Calculated properties

Within r2SCAN meta-GGA, Ca2Cu4Sn3Ge (calcium copper tin germanide) (P-4m2, No. 115) is found to have an absorptive part of the interband relative permittivity at 0.5 eV of 51, an absorptive part of the interband relative permittivity at 0.75 eV of 35, an absorptive part of the interband relative permittivity at 1 eV of 22, an absorptive part of the interband relative permittivity at 1.25 eV of 26, an absorptive part of the interband relative permittivity at 1.5 eV of 14 and an absorptive part of the interband relative permittivity at 2 eV of 7.2. MgAl3SiO6(BO3) (Pnma) was studied in r2SCAN meta-GGA, where its B-site V_zz equals 2.50 ×10²¹ V/m², its B quadrupolar asymmetry parameter η_Q equals 0.18, its magnitude of the B quadrupole coupling constant equals 2.45 MHz and its highest B NQR frequency equals 1.23 MHz.